Computed values

## ScHfIrPd in F-43m, (110) surface plane, 11.5 Å thick
HSE06 results
calculated energy band gap: 0.0 eV

## Ti5AlPb2 in I4/mcm, (101) surface plane, 11.6 Å thick
HSE12s results
calculated energy band gap: 0.0 eV

## TaRh2Al in P4/mmm
HSE03 results
calculated energy band gap: 0.0 eV

## Sc2Ga4AlInO12 in C2
B1WC results
calculated energy band gap: 4.2 eV